First-principles data

With optB86b-vdW, we obtain for ordered Zr$_{0.5}$Ti$_{0.5}$Si (P2$_1$/m) (remark: doubtful: it includes the strain energy of another functional's geometry) a formation energy per atom of -0.83 eV atom⁻¹.
Calculations on AcN (P6$_3$mc) with LDA yield a DOS within ~0.4 eV of E$_F$ of 0.113 states/eV per atom.
Calculations on a (11-20)-cut slab of AuPdSn$_2$ (approximately 8 Å thick, with Ag on the outermost Sn sites) with r2SCAN yield a work function Φ of 4.73 eV.
With LDA, we obtain for a sheet of 1T-HfS2 (P-3m1) (5 layers) a hole effective mass m$_h$* harmonically averaged over directions of 3.869 mₑ.
Calculations on a nanosheet of Hf$_2$TiSnS$_8$ with PBE yield an electron affinity χ of 5.69 eV.
With PET-MAD-S 1.6 (machine-learned potential), we obtain for Pb$_3$S$_2$Se (C2/m) a formation energy per atom of -0.70 eV atom⁻¹.
With r2SCAN, we obtain for Mo$_2$RuIrO$_8$ (P2/m) a calculated bandgap of 0.00 eV.
Calculations on SiGe3 (P-4m2) with PBEsol yield an arithmetic mean of the Voigt and Reuss shear moduli of 52.43 GPa, a VRH Young's modulus of 127.7 GPa, an alloy formation energy referenced to the Fd-3m phases of silicon and germanium of 14.93 meV/atom, a ν$_{VRH}$ of 0.218, a v$_L$ (polycrystal) of 5.619 km/s and an isotropic aggregate V$_S$ of 3.375 km/s.